r²SCAN+rVV10//rev-vdW-DF2 gives SiCl4 adsorbed on Ru/Si-terminated CsCl-type RuSi(110) precovered with 6.2 CO per nm² (surface cell area 0.97 nm²) (remark: the same calculation in rev-vdW-DF2 missed its lab check on clean surfaces) a chemisorption or physisorption energy (negative if bound) of -0.62 eV and a change in adsorption energy relative to the clean surface (positive = weaker binding) of -0.10 eV. rev-vdW-DF2 gives Co(EtCp)2 adsorbed on Si-terminated CoSi2(111) precovered with 2.0 (EtCp) per nm² (surface cell area 1.49 nm²) (remark: this method missed its lab check on clean surfaces; the search may have missed a lower arrangement of the layer) a chemisorption or physisorption energy (negative if bound) of -1.01 eV. optB88-vdW//rev-vdW-DF2 predicts that N₂O on acac-precovered Mo(110) (2.3 acac/nm²) (1.75 nm² cell, acac: acetylacetonate) (remark: the same calculation in rev-vdW-DF2 missed its lab check on clean surfaces; the layer rearranges into a higher form than its reference, and a lower one may exist; an adsorbed state may be short-lived; it may split as it lands; the layer has a lower arrangement that the search missed) has a chemisorption or physisorption energy (negative if bound) of -2.92 eV. optB88-vdW//rev-vdW-DF2 predicts that H₂O coadsorbed with EtCp on Ru(10-15) (EtCp preadsorbed at 1.8 nm⁻²) (surface cell area 1.69 nm²) (remark: the same calculation in rev-vdW-DF2 missed its lab check on clean surfaces) has a chemisorption or physisorption energy (negative if bound) of -0.74 eV. rev-vdW-DF2 predicts that OH on an initially clean (100) surface of TiC (molecularly adsorbed at 0.82 per nm²) (remark: the same calculation in r2SCAN+rVV10 missed its lab check; at best metastable, as a reacted form is lower in r2SCAN+rVV10) has an E_slab+ads − E_slab − E_ads,free of -2.84 eV. r²SCAN+rVV10//rev-vdW-DF2 predicts that Ni(iPr-amd)2 adsorbed on Ni/Si-terminated NiSi(010) (axes b < a < c) (iPr-amd: N,N'-diisopropylacetamidinate) (remark: the same calculation in rev-vdW-DF2 missed its lab check; the surface itself rearranges) has a chemisorption or physisorption energy (negative if bound) of -4.10 eV and a ΔE_form (ref. Ni(s), CH₄(g), NH₃(g), H₂(g)) of 12.74 eV. RPBE//rev-vdW-DF2 predicts that F adatom on Al-terminated Ni₂Al₃(10-11) (remark: the same calculation in rev-vdW-DF2 missed its lab check) has a chemisorption or physisorption energy (negative if bound) of -5.56 eV and a ΔEf [HF(g)/H₂(g) reference] of -1.87 eV. optB88-vdW//rev-vdW-DF2 predicts that Cu(Me-amd) adsorbed on Al-terminated θ-CuAl2(001) precovered with 6.2 C2H5 per nm² (1.46 nm² cell, Me-amd: N,N'-dimethylacetamidinate) (remark: the same calculation in rev-vdW-DF2 missed its lab check on clean surfaces; the surface itself rearranges; the layer rearranges into a higher form than its reference, and a lower one may exist; the layer has a lower arrangement that the search missed) has a chemisorption or physisorption energy (negative if bound) of -2.70 eV. RPBE-D3//r²SCAN+rVV10 gives NO adsorbed on Si(111), with one Cl on each top Si atom (coverage 0.87 per nm², intact) (remark: not checked against measurements; the gap nearly closes, so it's sensitive to the cell and method; at best metastable, as a reacted form is lower in r2SCAN+rVV10) an E_slab+ads − E_slab − E_ads,free of -0.10 eV. optB88-vdW//rev-vdW-DF2 gives Ir(C2H4)2(acac) adsorbed on Ir(111) precovered with 6.2 CH3 per nm² (1.61 nm² cell, acac: acetylacetonate) (remark: the same calculation in rev-vdW-DF2 missed its lab check on clean surfaces) a chemisorption or physisorption energy (negative if bound) of -0.98 eV. RPBE//rev-vdW-DF2 gives MoO₂Cl₂(ads) on Mo₃Si(110) (Si-term., 7.4 CH₃/nm² preadsorbed) (surface cell area 1.35 nm²) (remark: the same calculation in rev-vdW-DF2 missed its lab check on clean surfaces; the surface itself rearranges; the layer rearranges into a higher form than its reference, and a lower one may exist; the layer has a lower arrangement that the search missed) a chemisorption or physisorption energy (negative if bound) of 1.69 eV. rev-vdW-DF2//r²SCAN+rVV10 gives HNMe2 adsorbed on InP(100)-(2×2), ending in P dimers with one H each (molecularly adsorbed at 0.72 per nm²) (remark: not checked against measurements) an E_slab+ads − E_slab − E_ads,free of -0.54 eV.